DFT results

N_O near the a-Al2O3/a-InGaZn4O7 interface, interface 1, depth 1.0 Å into a-InGaZn4O7, CN(Al) = 1, CN(Ga) = 2, CN(Zn) = 1 by HISS (remark: one site in one model; shallow levels aren't counted; a nearby site is lower; a lower state of another sort isn't counted; includes a wider rearrangement of the stack; a more oxidized form may be more stable) => energetically favored charge state with the Fermi level at the top of the valence band of amorphous InGaZn4O7 5 e, stable charge state with the Fermi level at the conduction band minimum of a-InGaZn4O7 -1 e